DFT results

- BAl2PAs2 [I-4m2, #119]: DFT (LDA) me* 0.36 m_e
- thallous nitrate [R3m, #160]: hybrid DFT (HSE06) me* 1.49 m_e
- K2Rb2SeTe [R3m, #160]: AM05 me* 0.32 m_e
- Ca3Sc4O9 [R-3, #148]: r2SCAN+rVV10 me* 0.95 m_e
- Mg3InGaO6 [R3m, #160]: SOGGA me* 0.28 m_e
- Sr2Ca2As2S [I4/mmm, #139]: r2SCAN-L me* 0.35 m_e
- PbGaAlS4 [P4/nbm, #125]: DFT (r2SCAN) me* 0.24 m_e
- BaSrSc2Te6 [Cm, #8]: MVS (remark: doubtful) me* 0.85 m_e
- CsSnP [R3m, #160]: DFT (r2SCAN) (remark: doubtful) me* 0.32 m_e
- BaTa2Se6 [P-31m, #162]: DFT (r2SCAN) (remark: doubtful) me* 0.81 m_e
- SrAsH [P21/m]: rSCAN me* 0.41 m_e
- platinum(II) sulfate [I-4, #82]: DFT (r2SCAN) (remark: doubtful: two programs disagree under PBEsol) me* 3.64 m_e
- InAlO3 [R3c, #161]: DFT (PBEsol) me* 0.28 m_e
- silver(I) metaphosphate [C2/m, #12]: DFT (LDA) me* 0.43 m_e
- KSnH [P21/m, #11]: TASK me* 0.21 m_e
- Ga2BAlN3P [Pm]: LAK me* 0.28 m_e
- Ba6ZrSe5O3 [Fmm2, #42]: hybrid DFT (HSE06) me* 0.42 m_e
- LiLaSe2 [P-3m1]: LMBJ me* 1.56 m_e
- Ba2Ga4SeS3Te4 [Pm, #6]: DFT (r2SCAN) me* 0.40 m_e
- Zn2SiGeSe6 [R3, #146]: r2SCAN+D3(BJ) me* 0.10 m_e
- ScAlTe3 [P21/m, #11]: DFT (LDA) me* 0.71 m_e
- Sc4Si3GeO14 [Pm, #6]: DFT (r2SCAN) (remark: doubtful) me* 7.54 m_e
- ZnIn2S2Se2 [P1, #1]: DFT (r2SCAN) me* 0.18 m_e
- MgZn3STe3 [Pm, #6]: DFT (PBEsol) me* 0.13 m_e